Zn6S5Se in No. 156, neutral vacancy on the Zn sublattice (V_Zn) (site 4 of 6), 36-atom cell, from the pure elements by GGA-PBEsol (remark: doubtful: it includes the strain energy of another functional's geometry) → formation energy 4.23 eV
BiSb5Se3Te6 in Cm, neutral Cu interstitial, 45-atom cell, from the pure elements by PBEsol+D3(BJ) (remark: doubtful: it includes the strain energy of another functional's geometry) → formation energy 0.79 eV
WN in No. 194, neutral H interstitial (H_i), 36-atom cell, N-rich by GGA-PBEsol → formation energy 1.88 eV
In7As6Sb in No. 119, neutral Cu interstitial (Cu_i), 28-atom cell, from the pure elements by r2SCAN+D3(BJ) (remark: doubtful: it includes the strain energy of another functional's geometry) → formation energy 1.69 eV
GaInP2 in No. 156, neutral In antisite on the P site (In_P) (next to 3 Ga and 1 In), 36-atom cell, from the pure elements by r2SCAN+D4 (remark: doubtful) → formation energy 2.77 eV
Ni3CoSi8 in No. 123, neutral vacancy on the Ni sublattice (V_Ni) (site 1 of 2), 48-atom cell, from the pure elements by PET-OMat-S (machine-learned potential) → formation energy 2.49 eV
akdalaite (HAl5O8), neutral vacancy on the O sublattice (V_O) (site 2 of 4), 28-atom cell, from the pure elements by GGA-PBE → formation energy 6.54 eV
BiSb5Te9 in P1, neutral Te vacancy (site 6 of 9), 30-atom cell, from the pure elements by PBE+D3(BJ) → formation energy 1.81 eV
SC16 GaAs in No. 205, neutral vacancy on the As sublattice (V_As), 32-atom cell, As-rich by GGA-PBE (remark: doubtful: it includes the strain energy of another functional's geometry) → formation energy 1.64 eV
HgMgS2 in No. 160, neutral vacancy on the Hg sublattice (V_Hg), 28-atom cell, from the pure elements by GGA-PBE → formation energy 2.75 eV
SnPbO3 in No. 63, neutral vacancy on the O sublattice (V_O) (site 2 of 2), 30-atom cell, from the pure elements by PBE+D3(BJ) → formation energy 3.73 eV
SnGeTe2 in No. 123, neutral vacancy on the Ge sublattice (V_Ge), 32-atom cell, from the pure elements by PET-OMat-S (machine-learned potential) → formation energy -0.15 eV